Calculated properties

bare Cu(111) versus amorphous SiO2 with 4.1 OH per nm², initial uptake of HfCl4 after the inhibitor tris(dimethylamino)(methyl)silane (100 Pa; a layer with a one-molecule gap in each cell wherever it stays), precursor at 10 Pa / transition-state theory on optB88-vdW//r²SCAN+rVV10 (no better than guessing on published processes) (remark: r2SCAN+rVV10 missed its lab check on sticking probabilities; first steps on ideal surfaces, not a film's selectivity; one patch of a glass that a learned potential made; the limits are for a further step that takes 1 s or no time; the slab has a lower form; this approach missed its lab check on selectivity; uptake on SiO2 may be too high) / minimum log10 ratio of the uptake rate on Cu(111) to that on SiO₂ at 150 °C -8.1 / minimum log10 ratio of the uptake rate on Cu(111) to that on SiO₂ at 250 °C -9.6 / minimum log10 ratio of the uptake rate on Cu(111) to that on SiO₂ at 350 °C -10.6 / upper limit of log10(R_Cu(111)/R_SiO₂) for uptake at 150 °C 0.0 / upper limit of log10(R_Cu(111)/R_SiO₂) for uptake at 250 °C 0.0 / upper limit of log10(R_Cu(111)/R_SiO₂) for uptake at 350 °C 0.0